Q: What does r2SCAN+rVV10//rev-vdW-DF2 give for cyclo[C(CH(CH3)2)CH2CH2CH(CH3)CHCH](ads) → cyclo[C(CH(CH3)2)CH2CH2C(CH3)CHCH](ads) + H(ads) on Ru(10-15) (remark: the same calculation in rev-vdW-DF2 missed its lab check)?
A: The activation barrier from the adsorbed reactant is 0.28 eV.

Q: What does RPBE//rev-vdW-DF2 give for surface scission of the Al–CH3CH(CH2)CH3 bond, Al(CH3CH(CH2)CH3)* → Al* + CH3CH(CH2)CH3*, on CoAl(110) with mixed Al/Co termination?
A: The activation barrier from the adsorbed reactant is 1.74 eV.

Q: What does rev-vdW-DF2 give for the reaction Rh(CH2CHCHCH2)* → Rh* + CH2CHCHCH2* on Rh(211) (remark: this method missed its lab check; the saddle is mainly another motion than the bond's breaking)?
A: The activation barrier from the adsorbed reactant is 0.33 eV.

Q: What does r2SCAN+rVV10//rev-vdW-DF2 give for the reaction CH2N(CH2)CHCH* → CH2NCH2* + C2H2* on Ni-terminated δ-Ni2Si(100) (axes b < a < c) (remark: the same calculation in rev-vdW-DF2 missed its lab check)?
A: The activation barrier from the adsorbed reactant is 1.05 eV.